DFT results

| Compound | Space group | System | Functional | Result |
|---|---|---|---|---|
| Cs1 Se2 Te1 Tl1 | C2/m | (010) surface plane, thickness t = 8.1 Å | PBEsol+D3(BJ) | IP 3.71 eV |
| ordered Sn$_{0.5}$Ge$_{1.5}$C | P3m1 | - | PET-MAD-S 1.6 (machine-learned potential) | single-crystal elastic constant C44 60.22 GPa; Poisson's ratio (Voigt–Reuss–Hill average) 0.243; hardness (Vickers, empirical estimate) 9.781 GPa; isotropic aggregate V$_{P}$ 5.660 km/s; transverse acoustic velocity v$_{T}$ in polycrystalline form 3.299 km/s; θ$_{D}$ from the mean sound velocity 425.6 K |